Computed values

Crystal & Symmetry & Case & measured & Theory & Remark & Result \\
\hline
In2GeSiO7 & Cm & - & - & PBE+rVV10L & - & directional harmonic mean hole mass ⟨1/mh*⟩⁻¹ 1.978 m₀ \\
S7SeW4 & P3m1 & under an applied pressure of 2 GPa & - & PBE+D3(BJ) & - & cell parameter a 3.152 Å; lattice parameter c 23.90 Å; density 8.391 g/cm^3; average nearest-neighbour interatomic distance 2.412 Å; distance from sulfur to the closest atom in its first coordination shell 2.397 Å; longest S–X distance (X = first-shell neighbor) 2.404 Å \\
In6O12W & R-3 & +3% (0001) biaxial strain & unstrained In6O12W (rhombohedral, R-3): a = 9.48, c = 8.941 Å (powder, X-ray diffraction) & DFT (PBEsol) & - & cell parameter a 9.797 Å; lattice parameter c 8.721 Å; density 7.317 g/cm^3; average nearest-neighbour interatomic distance 2.052 Å; distance from tungsten to the closest atom in its first coordination shell 1.936 Å; longest W–X distance (X = first-shell neighbor) 1.936 Å \\
YGa3O6 & R3 & -3% biaxial strain in the (0001) plane & - & r²SCAN+D3(BJ)-ATM & doubtful & directional harmonic mean hole mass ⟨1/mh*⟩⁻¹ 3.503 m₀ \\
WO2Cl2 & Pmc21 & -2% uniaxial strain along [100] & - & rev-vdW-DF2 & - & E_strain 1.249 meV atom⁻¹; uniaxial tensile stress (negative in compression) -0.643 GPa \\
Ge2SbScTe5 & P3m1 & - & - & DFT (r2SCAN) & - & electron effective mass m* 0.37 m₀ \\
Ca6O2PbSn & Fm-3m & - & - & SevenNet-0 (machine-learned potential) & - & isotropic aggregate VP 4.472 km/s; vt (polycrystal) 2.545 km/s; elastic Debye temperature θD 296.3 K \\
ClCu3S3Te & R3m & +4.5% shear, axes [1-100] and [11-20] & - & hybrid DFT (HSE06) & - & computed min. direct gap 1.712 eV \\
BiSbS3 & - & sheet & - & HSE06@PBE & doubtful & computed min. direct gap 1.771 eV \\
AlGa2N3 & P63mc & - & - & WC & - & volume 11.2 Å³/atom \\
W3Mo & C2/m & R-3m order & - & PW91 & - & mean density of states in a window of roughly ±0.4 eV centred on EF 0.537 states/eV per atom; relative energy E_rel (reference: P2/m ordering) -0.210 meV atom⁻¹ \\
In2PSb & R3m & - & - & DFT (PBEsol) & doubtful & mean density of states in a window of roughly ±0.2 eV centred on EF 0.046 states/eV per atom \\